Simulation summary

Experiment gives TiPbO3 (P4mm) an electronic permittivity of 7 (300 K) and a static permittivity of 200 (tetragonal perovskite, 298 K). With DFT-r2SCAN, we obtain for tetragonal TiPbO3 an isotropic average of the electronic dielectric tensor of 5.90, a ⟨ε_static⟩ of 38.9, an average polar optical phonon energy ħω_po of 65 meV and a mean phonon energy of 39 meV. Calculations on tetragonal CuZr2 with DFT-r2SCAN yield a mean Zr on-site force constant of 135 N/m and a mean Cu on-site force constant of 45 N/m. With DFT-r2SCAN, we obtain for La2SeSF2 (space group P4mm) a largest longitudinal component of the piezoelectric stress tensor in any direction of 0.50 C/m2, a max. longitudinal piezo coefficient d of 7.6 pC/N, a maximum shear piezoelectric charge constant of 9.6 pC/N, a magnitude of the hydrostatic piezoelectric strain constant of 1.4 pC/N, a longitudinal g_max of 49.1 mV m/N and a square of the maximum thickness-mode electromechanical coupling factor of 1.3 %. With r²SCAN+rVV10, we obtain for MgSe (space group R3m) a minimum Mg–Se interatomic distance of 2.56 Å. With DFT-r2SCAN, we obtain for Ti5Al2C3 (space group R-3m) a square root of the per-axis mean-square displacement (MSD) of Ti at 298 K of 0.053 Å, a square root of the per-axis mean-square displacement (MSD) of Al at 298 K of 0.086 Å and a square root of the per-axis mean-square displacement (MSD) of C at 298 K of 0.060 Å. With HSE06+SOC, we obtain for holes in Sr3Ga3Ge2NbO14 (space group P321) a Seebeck coefficient S at T = 600 K and doping concentration 1e+18 cm⁻³ of 793 μV/K, a Seebeck coefficient S at T = 600 K and doping concentration 1e+19 cm⁻³ of 595 μV/K, a Seebeck coefficient S at T = 600 K and doping concentration 1e+20 cm⁻³ of 396 μV/K and a Seebeck coefficient S at T = 600 K and doping concentration 1e+21 cm⁻³ of 198 μV/K. With r²SCAN+SOC, we obtain for p-type conduction in TiPdBa2O6 (space group Fm-3m) (remark: The undoped crystal's own electrons and holes change the coefficient by 10 μV/K or more up to 10¹⁹ per cm³ at 600 K and up to 10²⁰ at 900 K, and the second set's often at heavier doping and lower temperature too. Those values, of which some even have their sign reversed, hang on the gap, and on giving electrons and holes the same relaxation time. r2SCAN usually makes a gap too narrow. HSE06 gives these bands a gap of 2.05 eV) a Seebeck coefficient S at T = 900 K and doping concentration 1e+18 cm⁻³ of -416 μV/K, a Seebeck coefficient S at T = 900 K and doping concentration 1e+19 cm⁻³ of -205 μV/K, a Seebeck coefficient S at T = 900 K and doping concentration 1e+20 cm⁻³ of 447 μV/K and a Seebeck coefficient S at T = 900 K and doping concentration 1e+21 cm⁻³ of 293 μV/K. Calculations on Cd2P2Se6 (space group R-3) with r²SCAN and r²SCAN+rVV10 yield an ε(0) of 11.9.